{"compound": "lutetium zirconium oxide (Lu2Zr2O7)", "space_group": "C2/m", "system": "(110) surface plane, 5.4 Å thick", "method": "HISS", "computed band-gap energy [eV]": 5.6}
{"compound": "O7 P1 V3(11-20) surface", "space_group": "R3m", "system": "8.0 Å thick", "method": "r2SCAN+D3(BJ)-ATM", "computed band-gap energy [eV]": 0.5}